HfZrCu [Ima2] by r²SCAN => net magnetization 0.00 μB/atom
Hg₂GeSe₄ [Pc] by r2SCAN+rVV10 => electron effective mass for density of states calculations 0.10 mₑ, lightest principal electron mass 0.10 mₑ, m*_e along the heaviest axis 0.12 mₑ, splitting between the lowest and next conduction bands at the conduction band minimum 0.79 eV, valence-band DOS effective mass 0.76 mₑ, m_h* along the lightest direction 0.26 mₑ
K2MgSnI6 [R3] by r2SCAN+rVV10 => crystallographic density D_x 3.88 g cm⁻³, cohesive energy 2.74 eV atom⁻¹
Li₂RuZn [Pmmm] by r²SCAN => volume per atom 13.4 Å³ per atom
rock-salt ZnTe [Fm-3m] by r2SCAN+rVV10, from the optical spectrum => ω_p,intra 4.88 eV
GeF2 [P212121] by HSE06 => calculated E_gap 5.30 eV
K₃₄Cd₅SiO₂₄ [P31m] by r2SCAN with independent particles and HSE06's gap => IPA optical dielectric constant 2.99, constringence 11.2, spread of the absorption onset energy E_onset between polarisations 0.00 eV, theoretical maximum solar cell efficiency for a film 500 nm thick 4.4 %, absorption coefficient at 589 nm 0.00 per μm
Ba₂ZrSe₄ [P4₂/ncm] by r2SCAN+rVV10 => calculated E_gap 0.78 eV
RbNbB2O6 [Pmn21] by r²SCAN => mean effective mass m* of the heavier charge carrier 2.34 mₑ, ratio of the larger to the smaller of the average electron and hole effective masses 1.90
ilmenite-type MnSnO3 [R-3] by r2SCAN+U => formation enthalpy -1.98 eV atom⁻¹
SrAuSi₃ [I4mm] by r²SCAN => hyperbolic bandwidth 0.07 eV, chroma C* 2, CIE L* 78, red–green coordinate a* -2, b* 0.00, plasma energy (minimum over polarisation directions) 2.56 eV
CuTe₂Br [P2₁/c] by r2SCAN+rVV10 => largest principal effective mass of holes 2.43 mₑ, VB1–VB2 splitting at the VBM 0.15 eV, smallest splitting between the lowest and next conduction bands near the conduction band minimum 0.23 eV, smallest energy separation to the next band among states near the valence band maximum 0.00 eV, avg. intralayer hole eff. mass 1.40 mₑ